Calculated properties

Compound	Symmetry	Case	Method	Remark	Result
Ir2 Mo1 Ti1 Y1	I-4m2	-	PBEsol	-	DOS near E_F (about ±0.2 eV) 0.684 states/eV per atom; modulus of rigidity (Hill average) 56.10 GPa; Young's modulus E in the Hill approximation 152.6 GPa; second-order elastic constant C11 257.2 GPa; second-order elastic constant C12 131.1 GPa; second-order elastic constant C13 148.1 GPa
Ga2 V1 Zn1	I-4m2	+1.2% uniaxial strain along [001]	HSE06	-	DOS near E_F (about ±0.2 eV) 0.291 states/eV per atom; mean Fermi speed 6.838 10⁵ m/s
In1 Mn1 Nb2	P4/mmm	-1.5% biaxial strain in the (001) plane, other dimensions held	PBEsol	-	DOS near E_F (about ±0.2 eV) 0.745 states/eV per atom; mean Fermi speed 3.484 10⁵ m/s; strain energy 10.61 meV per atom; average in-plane stress (tensile positive) -6.746 GPa
Rh1 Ti1	P4/mmm	+3% uniaxial strain along [001]	LDA	doubtful: the average over energy may be far from the value at the Fermi level itself, and can even change the other way	DOS near E_F (about ±0.2 eV) 1.196 states/eV per atom
NbPtNi2Al4	R3m	-	HSE06	-	DOS near E_F (about ±0.2 eV) 0.294 states/eV per atom
B2 Co3 Sc1	P6/mmm	+1.5% shear strain between [11-20] and [0001]	LDA	-	DOS near E_F (about ±0.2 eV) 0.505 states/eV per atom; strain energy 1.121 meV per atom; shear stress 2.478 GPa
C1 N3 V2 Zr2	Cmmm	-	r2SCAN	-	DOS near E_F (about ±0.2 eV) 0.487 states/eV per atom
F2 Ni1 Pt1	R-3m	+1.2% biaxial strain in the (0001) plane	LDA	-	DOS near E_F (about ±0.2 eV) 0.886 states/eV per atom; mean Fermi speed 2.264 10⁵ m/s; spin polarization ratio near the Fermi energy 3.97 %; largest local magnetic moment (spin contribution) 1.569 μB
ScTi4Mg5	P4/mmm	-	MS0	-	DOS near E_F (about ±0.2 eV) 0.742 states/eV per atom; spin polarization ratio near the Fermi energy 1.80 %; largest local magnetic moment (spin contribution) 0.994 μB
Mo2RhCo	P4/mmm	-	HSE06	-	DOS near E_F (about ±0.2 eV) 0.414 states/eV per atom; mean Fermi speed 8.120 10⁵ m/s; modulus of rigidity (Hill average) 165.9 GPa; Young's modulus E in the Hill approximation 420.0 GPa; second-order elastic constant C11 620.5 GPa; second-order elastic constant C12 104.7 GPa
Ni3In2Se2 shandite	-	-	r2SCAN+rVV10	-	DOS near E_F (about ±0.2 eV) 0.509 states/eV per atom
Pb2 Rh1	Fm-3m	-	LDA	-	DOS near E_F (about ±0.2 eV) 0.496 states/eV per atom; mean Fermi speed 7.428 10⁵ m/s; modulus of rigidity (Hill average) 27.20 GPa; Young's modulus E in the Hill approximation 74.62 GPa; second-order elastic constant C11 147.2 GPa; second-order elastic constant C12 71.82 GPa
hexagonal MoP	-	-	LDA	-	DOS near E_F (about ±0.2 eV) 0.379 states/eV per atom; mean Fermi speed 6.359 10⁵ m/s
Ge2 Ni1 Ru1 Sm1	I-4m2	at 3 GPa	PBEsol	-	DOS near E_F (about ±0.2 eV) 2.000 states/eV per atom; spin polarization ratio near the Fermi energy 78.04 %; largest local magnetic moment (spin contribution) 5.538 μB
Ca5 In4 Sn1	P4/mmm	-	LDA	-	DOS near E_F (about ±0.2 eV) 0.495 states/eV per atom
Al1 As2 Ti5 Zr1	Amm2	on the lattice of Hf5ZrAlAs2	r2SCAN	-	DOS near E_F (about ±0.2 eV) 0.477 states/eV per atom